Calculated properties

Formula	Space group	System	Method	Remark	Result
a-In–Ga–Zn–O with cation ratio In:Ga:Zn = 2:1:1	-	Ga atom (bonded to 4 O; 3.54 Å from the defect) at interstitial H (charge +1; as a hydroxyl; nearest metals In at 2.4 Å, In at 2.5 Å, Ga at 2.6 Å, In at 2.8 Å and In at 3.0 Å)	HSE06 on r2SCAN geometries	such values missed their lab check; a learned potential made the glass	⁷¹Ga C_Q 17.1 MHz
Al3Sc	Pm-3m	interstitial B	LAK + defect scattering theory	not checked against measurements	specific residual resistivity (dilute limit) 9.50 μΩ cm per at.%
Rh(CO)(NO) → Rh(CO) + NO (gas phase)	-	-	CCSD(T)//ωB97X-D3(BJ)	not checked against measurements; some of this molecule's thresholds have a large triples correction	0 K bond dissociation energy 2.51 eV
gaseous TaOI	-	name: iodooxotantalum	r2SCAN-D4//ωB97X-D3(BJ)	not checked against measurements; a ground state's spin is unsure; probably a little low, as the bonds to iodine come out too short	VEA 1.69 eV
monoclinic Ga$_{2}$O$_{3}$	-	defect pair of a vacancy on the oxygen sublattice and a carbon dopant on an oxygen site, charge +1, spin 1/2, on the O site with 3 Ga at a mean 1.91 Å and the O site with 4 Ga at a mean 2.01 Å, about Cs symmetry, nucleus: C with 3 Ga at 1.91 to 1.94 Å, part of the defect and with the most spin	r2SCAN on HSE06 geometries	this charge is never the stable one; in a test radical the isotropic part was over 25% off the all-electron value	isotropic ¹³C hyperfine coupling constant 192 MHz; ¹³C anisotropic hyperfine parameter b (A∥ = a + 2b) 70.5 MHz
bare Ru(0001)	-	reaction TiBr4 → TiBr3* + Br*, 1.01 nm² cell	optB88-vdW//r2SCAN+rVV10	r2SCAN+rVV10 missed its lab check on barriers; a higher saddle may lie on the way; other bonds change too	E$_{TS}$ − E(separated reactants) -3.59 eV
non-crystalline InGaZnO$_{4}$	-	O atom (bonded to 2 In and 1 Zn at 1.85 to 2.08 Å), defect-free, quenched sample 4	r2SCAN with semicore states	such values missed their lab check; a learned potential made the glass	¹⁷O quadrupolar coupling constant C_Q 4.58 MHz
SiCl$_{4}$* → SiCl$_{3}$* + Cl* on N-precovered, Si-terminated tetragonal MoSi$_{2}$(112) (7.3 N/nm²)	-	1.24 nm² cell	rev-vdW-DF2	this method missed its lab check on clean surfaces' barriers; the surface itself rearranges; the layer has a lower arrangement that the search missed; may include a further rebuilding of the surface	activation energy from the adsorbed reactant 0.72 eV
monoclinic P21/c HfO$_{2}$ with 12.5% cation-site Gd doping and 3.12% of O sites vacant for charge compensation	-	clamped to the polar phase's (001) plane at +2% biaxial strain, in its own lowest orientation, one quasi-random Hf28Gd4O62 cell	LDA	not checked against measurements	tr(ε^S)/3 (static, relative) 17.4; clamped out-of-plane static permittivity, with the long and twofold axes both in the film plane 19.5; mean electronic dielectric constant 4.86; ε$_{min}$^S (static, smallest principal value) 15.1; intermediate principal static dielectric constant at constant strain 17.6; largest principal static ε$_{r}$ at constant strain 19.5
reaction WBr$_{2}$(g) + e⁻ → WBr⁻(g) + Br(g)	-	-	r2SCAN-D4//ωB97X-D3(BJ)	not checked against measurements; includes a large, rough spin-orbit shift; a ground state's spin is unsure	thermochemical reaction threshold ΔE(0 K) 2.61 eV
cleavage of bromine from surface-bound Al(C$_{2}$H$_{5}$)Br, with Al(C$_{2}$H$_{5}$) and Br both staying adsorbed, on Al$_{3}$Ta(110) terminated by aluminum	-	-	rev-vdW-DF2	the saddle has no imaginary mode on a rigid slab	length of the breaking Al-Br bond in the transition state 4.83 Å; ZPE correction to E$_{a}$,fwd -0.01 eV
monoclinic HfO$_{2}$	-	ruthenium dopant on a hafnium site, net spin 0 μB at charge -2 and 1 μB at charge -3	HSE06	a lower electronic state was found; one charge is never the lowest (negative U); such energies were too low in their lab check	vertical optical transition energy for electron ionization at q = -3 3.02 eV